DFT results

Compound & Space group & System & Theory & Result \\
\hline
MgSn2O3 & P3m1 & on the lattice of MgZn2O3 & r²SCAN & ⟨d$_{NN}$⟩ 1.988 Å; average distance from the Sn site to its 4 nearest neighbors 2.152 Å \\
full-Heusler Co$_{2}$MnSi & - & (111) in-plane biaxial strain of +2%, no out-of-plane cell relaxation & GGA-PBEsol & ⟨d$_{NN}$⟩ 2.404 Å; shortest Mn–neighbor distance in the first coordination shell 2.414 Å; longest Mn bond length in the first coordination shell 2.448 Å \\
Ru$_{2}$CoPtNi$_{2}$ & P4mm & lattice fixed to that of Fe$_{2}$CoPtNi$_{2}$ & GGA-PBEsol & ⟨d$_{NN}$⟩ 2.500 Å; average distance from the Ru site to its 12 nearest neighbors 2.527 Å \\
rhombohedral Rh$_{3}$CoSb$_{4}$S$_{4}$ & R3, #146 & in the unit cell of CoRh$_{3}$As$_{4}$S$_{4}$ & HSE & ⟨d$_{NN}$⟩ 2.304 Å; average distance from the Sb site to its 4 nearest neighbors 2.454 Å \\
GaTa$_{2}$C MAX phase & - & uniaxial ε_[1$\bar{1}$00] = +2.25%, ε$_{⊥}$ = 0 & r²SCAN & ⟨d$_{NN}$⟩ 2.344 Å; shortest C–neighbor distance in the first coordination shell 2.184 Å; longest C bond length in the first coordination shell 2.202 Å \\
monoclinic Ni$_{5}$Co & C2/m, #12 & (001) in-plane biaxial strain of +2%, no out-of-plane cell relaxation & GGA-PBEsol & ⟨d$_{NN}$⟩ 2.461 Å; shortest Ni–neighbor distance in the first coordination shell 2.461 Å; longest Ni bond length in the first coordination shell 2.505 Å \\
In2HfZrF10 & Cm & on the lattice of In2ZrTiF10 & GGA-PBEsol & ⟨d$_{NN}$⟩ 2.071 Å; average distance from the Hf site to its 6 nearest neighbors 2.006 Å \\
CoPtAs & F-43m & on the lattice of CoNiAs & r²SCAN & ⟨d$_{NN}$⟩ 2.325 Å; average distance from the Pt site to its 4 nearest neighbors 2.325 Å \\
tetragonal Tl$_{2}$NiNaF$_{6}$ & I4/mmm, #139 & in the unit cell of NaPdTl$_{2}$F$_{6}$ & r²SCAN & ⟨d$_{NN}$⟩ 2.156 Å; average distance from the Ni site to its 6 nearest neighbors 1.903 Å \\
21R-silicon carbide & R3m, #160 & strained +2.25% in shear between [1$\bar{1}$00] and [0001] & r²SCAN & ⟨d$_{NN}$⟩ 1.878 Å; shortest C–neighbor distance in the first coordination shell 1.876 Å; longest C bond length in the first coordination shell 1.895 Å \\
tetragonal Pd$_{2}$RhFe & P4/mmm, #123 & 120° spiral spin structure & GGA-PBEsol & ⟨d$_{NN}$⟩ 2.668 Å \\
orthorhombic tantalum disilicide & Pnma, #62 & in the unit cell of MoSi$_{2}$ & r²SCAN & ⟨d$_{NN}$⟩ 2.453 Å; average distance from the Ta site to its 9 nearest neighbors 2.606 Å \\